[r²SCAN+rVV10] hydroxylated (0001) slab of wurtzite ZnO (bridging OH: 5.6 nm⁻²), surface O atom (bonded to 2 H and Zn; donating an H bond to Cl, donating 2 H bonds to O; 0.6 Å above the adsorbate-free surface's top heavy atom) beside reacted Cl2 (split into Cl (on Zn) and Cl (on O and Zn)), adsorption density 0.92 nm⁻² (remark: the slab has an unscreened polarization field; other products may be lower): O-H bond distance = 1.00 Å, O-Zn bond distance = 2.03 Å, min. donated HB length (H···O) = 1.68 Å, H···Cl hydrogen-bond length (as donor) = 2.52 Å